DFT results

Crystal  Space group  Case  Functional  Shortest Ge–Ge distance [Å]
Ta7GeCo4  Imma  large pair separation  DFT-r2SCAN  4.523